DFT results

an SnS-type monolayer of GeSe, at -2% strain along the armchair axis with the other axis held, in a form that is relaxed from a start with the two planes slid opposite ways, and the metals close together between the chalcogens, on the polar form's lattice by DFT (LDA) (remark: not checked against measurements; the gap closes, so it's sensitive to the k-mesh) -> energy relative to the polar phase 179.92 meV per 4-atom cell
an SnS-type monolayer of SiGeSeTe (Si and Te above, Ge and Se below), in a form with the polar displacement along the diagonal, on its own relaxed lattice by DFT (LDA) (remark: not checked against measurements; the gap closes, so it's sensitive to the k-mesh) -> energy relative to the polar phase 7.26 meV per 4-atom cell
an SnS-type monolayer of SiTe, in a form with no polar shift, on its own relaxed lattice by r2SCAN+rVV10 (remark: not checked against measurements; the gap closes away from the polar form, so it's sensitive to the k-mesh; the gap closes, so it's sensitive to the k-mesh) -> energy relative to the polar phase 98.75 meV per 4-atom cell
monolayer Sn2SeTe in the SnS structure, Sn and Se on top, Sn and Te at the bottom, displacement oriented along the diagonal, cell and atoms relaxed by DFT-PBEsol (remark: not checked against measurements) -> energy relative to the polar phase 2.63 meV per 4-atom cell
SnS-type Janus monolayer PbSnSe2 having Sn–Se atoms on the top face and Pb–Se atoms on the bottom face, second-lowest form kept from a search in a 2×2 cell, on the polar form's lattice, space group Cmm2 by r2SCAN+rVV10 (remark: not checked against measurements; only roughly relaxed, and may have returned to the polar or another known form) -> energy relative to the polar phase 9.00 meV per 4-atom cell, absolute value of the vacuum-level step across it 0.64 V, thickness t between the top and bottom planes of atoms 2.83 Å
an SnS-type monolayer of SiSe, in a form with the polar displacement turned along the zigzag axis, on the polar form's lattice by r2SCAN+rVV10 (remark: not checked against measurements; the gap closes away from the polar form, so it's sensitive to the k-mesh; the gap closes, so it's sensitive to the k-mesh) -> energy relative to the polar phase 1098.78 meV per 4-atom cell
an SnS-type monolayer of SiGeS2 (Si and S above, Ge and S below), in a form with the cell's two metals shifted opposite ways, on the polar form's lattice by DFT-r2SCAN (remark: not checked against measurements; the gap closes away from the polar form, so it's sensitive to the k-mesh) -> energy relative to the polar phase 316.45 meV per 4-atom cell